In experiments on AgI (phase not stated), the band gap is 2.8 eV (direct). Within TASK, silver iodide [Cmme] is found to have a calculated electronic band gap of 3.15 eV.

Within PBEsol, PbCdCu2S2Se2 [C2] (sheared by +3.6% between the [010] and [100] axes) (remark: without LO-TO splitting) is found to have a top zone-centre optical mode of 288 cm⁻¹.

Within HISS, NaRhSe2 [R-3m] is found to have a calculated E_g (direct) of 2.389 eV, a direction-averaged hole mass m_h (harmonic mean) of 0.789 m0, a VRH shear modulus G of 33.83 GPa, a Young's modulus (Voigt–Reuss–Hill average) of 86.05 GPa, a C11 of 148.2 GPa and a C12 of 44.73 GPa.

Within r²SCAN, Ta2Pb4O9 [P6_3/m] is found to have a formation energy of -2.08 eV atom⁻¹.

cobalt phosphosulfide [Pmn2_1] (-2% [100] uniaxial strain) was studied in r²SCAN, where its frequency of the lowest Γ-point optical mode (negative values denote imaginary frequencies) equals 206.4 cm⁻¹.

As measured, NaCN (Fm-3m) has a refractive index of 1.452 (at 589 nm, 298 K). sodium cyanide [Pnma] was studied in G0W0+BSE, where its exciton binding energy (lowest direct state) equals 4.351 eV, its energy of the lowest optically active exciton equals 6.268 eV and its refractive index n at 589 nm with electron-hole interaction equals 1.331.

In the lab, Ta3Ge (Fe3P type, I-4) shows a density of 14.83 g/cm³ (X-ray density, X-ray powder diffraction). Within r²SCAN, A15 Ta3Ge [Pm-3n] is found to have a theoretical density of 15.00 g cm⁻³, a ⟨d_NN⟩ of 2.649 Å, an a of 5.146 Å and a ⟨d⟩ from the Ta site to its 14 NNs of 2.990 Å.

ordered CrIn0.5Ga0.5O3 [Pm] (using the Mo2InGaO6 cell parameters) was studied in PBEsol (remark: doubtful: the cells may differ in a second way, such as a distortion that only some of them made, so their differences needn't come from the stated change), where its frequency of the lowest Γ-point optical mode (negative values denote imaginary frequencies) equals 78.79 cm⁻¹.

Within BLYP, Hf2Mo3VC6 [P3m1] (on the lattice of Hf2Ta3VC6) is found to have a density of electronic states g(E) within roughly 0.4 eV on either side of the Fermi level of 0.495 states/eV per atom.

FeCaSrBaO5 [Imm2] (at p = 2 GPa) was studied in r²SCAN (remark: doubtful), where its frequency of the lowest Γ-point optical mode (negative values denote imaginary frequencies) equals 86.08 cm⁻¹.

Within HSE06, InRhIrHf [I-4m2] (remark: without LO-TO splitting) is found to have a top zone-centre optical mode of 186 cm⁻¹.

ordered AlAs0.2Sb0.8 [R3m] was studied in PBEsol, where its K_0 equals 56 GPa.

TiMo2CN2 [I4mm] was studied in r2SCAN+SOC, where its volume per atom equals 10.2 Å³ per atom.

ordered CdSe0.25Te0.75 [P3m1] was studied in HSE06, where its volume per atom equals 33.7 Å³ per atom.

Within r²SCAN, YZrF6 [Fm-3m] (+0.5% uniaxial strain along [110]) (remark: without LO-TO splitting) is found to have a top zone-centre optical mode of 530 cm⁻¹.

TiCoGe [P63/mmc] was studied in LDA, where its frequency of the lowest Γ-point optical mode (negative values denote imaginary frequencies) equals 70.98 cm⁻¹.